Formula; System; Functional; Remark; Result
HF-induced Ge–H bond breaking in the SiGe model cluster GeH(SiH₃)F–H in water; 3 extra explicit H2O, [etchant] = 1 M, associative pathway; ωB97M-V/C-PCM//B3LYP-D4; "this method missed its lab check; the change with temperature is unreliable; ωB97M-V's barriers for Ge and SiGe are far above those from measured etch rates"; log10 of the reaction rate per bond in 1/s from the Eyring equation at 80 °C with 1 M etchant -7.9
Cu2O(100) with 5.6 bridging OH per nm² (a model of copper's native oxide); "reaction O-H* + Hf(NMe2)4 → O-Hf(NMe2)3* + HNMe2 (Hf(NMe2)4 = tetrakis(dimethylamido)hafnium) at a full inhibitor layer of 3-hexyne (bound by hexyne + H* → C6H11*; 2.8 per nm²), 1.43 nm² cell, gas at 10 Pa"; transition-state theory on HSE06-D3(BJ)//r2SCAN+rVV10; "not checked against measurements; with estimated vibrations"; "Arrhenius activation energy of the reaction from the adsorbed state at 250 °C 2.17 eV; log10 of the rate constant from the adsorbed state in s⁻¹ at 250 °C -11.0; log kb (base 10, backward reaction, s⁻¹) at 250 °C 11.7; decadic logarithm of the reaction probability per incident molecule at 250 °C -25.4"
Si–Si oxidation reaction between the ClO⁻ anion and the Si(SiH₃)₂(OH)–SiH₃ molecular cluster model of silicon in water; stepwise oxidation mechanism, 3 additional explicit waters, etchant concentration 1 mol/L; r2SCAN-D4/SMD//B3LYP-D4; this method missed its lab check; "effective activation Gibbs energy at 25 °C (maximum rise above the lowest preceding minimum, reactants included) 35.6 kJ/mol; log10 of the reaction rate per bond in 1/s from the Eyring equation at 25 °C with 1 M etchant 6.6"
gas-phase dissociative electron attachment e⁻ + CuCl(NMe3) → CuCl⁻ + NMe3; -; PBE0-D3(BJ)//ωB97X-D3(BJ); not checked against measurements; thermochemical threshold Eth(0 K) 0.46 eV
gas-phase reaction Ta(NEtMe)5 → TaH(NEtMe)4 + MeN=CHMe; -; PBE0-D3(BJ); -; "modulus of the imaginary harmonic frequency of the transition structure 176 cm⁻¹; RTS(C-H) for bond breaking 1.951 angstrom; RTS(Ta-N) for bond breaking 2.570 angstrom; TS Ta-H bond distance (bond being made) 1.821 angstrom"
AlH₃Cl_ad → AlH₃_ad + Cl_ad on Al-terminated γ-TiAl (110); -; harmonic transition-state theory on RPBE//rev-vdW-DF2; the saddle has no imaginary mode on a rigid slab; 300 °C reverse rate constant per site at unit coverages, log10(k/s⁻¹) 11.1
amorphous SiO₂ with 4.1 OH per 100 Å² of surface; "reaction Ru(tmm)(CO)3 → Ru(tmm)(CO)2* + CO (Ru(tmm)(CO)3 = tricarbonyl(trimethylenemethane)ruthenium) at a full inhibitor layer of 1,3-dimethylimidazol-2-ylidene (bound by IMe + H* → C5H9N2*; 0.7 per nm²), 1.45 nm² slab cell, gas phase at 10 Pa"; transition-state theory on r2SCAN+rVV10; "not checked against measurements; from a constrained structure, not a true saddle; one patch of a glass that a learned potential made; the slab has a lower form; with estimated vibrations"; "Arrhenius activation energy of the reaction from the adsorbed state at 250 °C 1.61 eV; lg(A/s⁻¹) for the forward reaction of the adsorbed reactant, T = 250 °C 11.9; log10 of the rate constant from the adsorbed state in s⁻¹ at 250 °C -3.6; log kb (base 10, backward reaction, s⁻¹) at 250 °C 6.6; decadic logarithm of the reaction probability per incident molecule at 250 °C -15.4"
β-Si₃N₄ (0001) with surface densities of 6.0 nm⁻² for NH₂ and 6.0 nm⁻² for NH; "Cl atom (in Cl4W; bonded to W; one of 4 alike) of the adsorbed product of the step N-H* + WCl5 → N-WCl4* + HCl, surface concentration Γ = 0.67 nm⁻²"; r2SCAN ΔSCF on r2SCAN+rVV10 geometries; "not checked against measurements; the product may have lower forms"; "Cl 2p3/2 binding energy shift relative to Cl bonded to H in gas-phase HCl -5.39 eV; initial-state component of the Cl 2p3/2 binding energy shift with respect to Cl bound to H in gaseous HCl -2.72 eV; final-state term of ΔBE(Cl 2p3/2) vs. gas-phase HCl (reference Cl bonded to H) -2.67 eV"
Al₂O₃(0001) (α phase, clean surface); "C atom (bonded to H, O and 2 C; one of 4 alike) of intact adsorbed Ti(OiPr)4, surface concentration Γ = 0.73 nm⁻²"; r2SCAN on r2SCAN+rVV10 geometries; -; "ground-state QTAIM charge of C 0.49 e; Bader charge on core-ionised C, counting the hole's positive charge -0.59 e; adsorbate Bader electron gain in the core-hole state (overstates charge transfer) 0.15; initial-state C 1s CLS range over like atoms (max − min) 0.47 eV"
freestanding (111)-oriented monoclinic Hf₀.₅Zr₀.₅O₂ (P21/c) thin film with a thickness of 5 cation layers; alternating Hf/Zr layers, coverage of 2 H₂O per 49 Å² surface cell on each side; r2SCAN+rVV10; "not checked against measurements; sensitive to the arrangement of H; the k-mesh can miss a band edge"; "electron affinity (EA) from the bulk conduction band minimum, higher-vacuum-level face 2.61 eV; depth of the bulk conduction band minimum below vacuum on the lower-vacuum-level side 2.57 eV"
w-AlN(0001) capacitor (Pd(111) electrodes, shorted, V = 0); 8 cation planes in the film, lattice mismatch taken up by straining the fcc palladium, sharp-interface monodomain model; HSE06 band edges on the r2SCAN+rVV10 line-up; this method missed its lab check; "electron Schottky barrier height with polarization pointing away from the interface 3.70 eV; electron injection barrier at the electrode to which the polarization points 3.33 eV; depth of the valence-band maximum below the electrode Fermi level (P away from the interface) 1.96 eV; p-type SBH (polarization into the interface) 2.33 eV"
V_In–H complex near the a-Al₂O₃/a-In₃GaZn₂O₈ interface; 2.3 Å from interface 1 on the amorphous In₃GaZn₂O₈ side; HISS; "one site in one model; includes a wider rearrangement of the stack; the defect moves or rebonds away from this site; not checked against measurements"; "H binding energy at fixed charge state q = +2 (free-atom reference, positive = bound) 4.80 eV; H binding energy at fixed charge state q = -2 (free-atom reference, positive = bound) 5.27 eV; binding energy with respect to atomic H (positive = exothermic binding) at EF = EC of amorphous In₃GaZn₂O₈ 4.59 eV"